Computed values

MgNiSi (P4/nmm); MS-PBEl; DOS within ~0.4 eV of E_F 0.518 states/eV per atom